First-principles data

compound	symmetry	case	functional	remark	result
β-Ge3N4	P63/m, #176	Ni substitutional on Ge, 8.33% Ni doping	r²SCAN+rVV10	-	net spin moment of the cell 4 μB; largest spin moment on one atom 1.854 μB
GeI2La2	R-3m, #166	As substitutional on Ge, on 1 of 7 sublattice sites	rVV10	doubtful	net spin moment of the cell 0.450 μB; largest spin moment on one atom 0.013 μB
AlGaN3Sc	Cmc21, #36	Mg substitutional on Sc, on 1 of 4 sublattice sites	r2SCAN	doubtful	net spin moment of the cell 0.875 μB; largest spin moment on one atom 0.215 μB
I3InSn	Cmcm, #63	Se substitutional on I (site 2 of 2), on 1 of 18 sublattice sites	r2SCAN	-	net spin moment of the cell 0.999 μB; largest spin moment on one atom 0.276 μB
Zr3Si3N8	R3	Ge substituting for N (next to 3 Zr), 1 in 16	LDA	-	net spin moment of the cell 0.964 μB; largest spin moment on one atom 0.112 μB
AlLiSe2	Pna21, #33	neutral Al vacancy, 32-site supercell	r2SCAN	-	net spin moment of the cell 1 μB; largest spin moment on one atom 0.264 μB
NiWO4	P2/c	Ti substituting for W, 1 in 4	r²SCAN+rVV10	not the ground state	net spin moment of the cell 6 μB; largest spin moment on one atom 1.514 μB
Al2As5Ga4P	R3, #146	neutral Ga-on-P antisite, 48-site supercell	HSE06	doubtful	net spin moment of the cell 2 μB
stannite CdCu2SiTe4	I-42m, #121	Mn substitutional on Cu, on 1 of 8 sublattice sites	TM	doubtful: the moment doesn't fit the electron count, so bands are partly filled on this k-mesh	net spin moment of the cell 4.37 μB; largest spin moment on one atom 3.981 μB
BrCl5Cs2Os	I4mm, #107	I substitutional on Br, on 1 of 4 sublattice sites	r2SCAN	-	net spin moment of the cell 8 μB; largest spin moment on one atom 1.339 μB
full-Heusler AlCo2Fe	-	Ge substitutional on Al, on 1 of 8 sublattice sites	PBEsol	-	net spin moment of the cell 40.35 μB; largest spin moment on one atom 2.761 μB
Ag2MnS4Sn	I-4, #82	Ge substitutional on Sn, on 1 of 4 sublattice sites	PBEsol	-	net spin moment of the cell 0.000 μB; largest spin moment on one atom 3.982 μB
CdF6MgRb2	Fm-3m, #225	neutral F vacancy, 30-site supercell	r²SCAN+D4	-	net spin moment of the cell 1 μB; largest spin moment on one atom 0.174 μB
Al4Co3Ni	P4/mmm, #123	neutral Al vacancy (next to 8 Co), 32-site supercell	PBEsol+U	doubtful	net spin moment of the cell 13.42 μB
Be3Te4Zn	P-43m, #215	B substitutional on Be, 8.33% B doping	r2SCAN	-	net spin moment of the cell 1 μB; largest spin moment on one atom 0.314 μB
RbYIn2Cl6	R3	neutral Cl vacancy (site 2 of 2), 30-atom cell	PBEsol	-	net spin moment of the cell 1 μB; largest spin moment on one atom 0.193 μB